According to r²SCAN+rVV10, initially bare tetragonal SrTiO3(001), SrO-ended, after replacing 5.0 O per nm² by 2 Cl each (1.21 nm² cell) (remark: a rebuilt layer, which a real surface needn't reach; from a provisional projection) has a ⟨ICOHP⟩ of intact Ti–O back bonds, before modification, surface Ti sites taking up 1 added Cl of -4.44 eV and a ⟨ICOHP⟩ of intact Ti–O backbonds, after modification, surface Ti with 1 added Cl of -4.88 eV.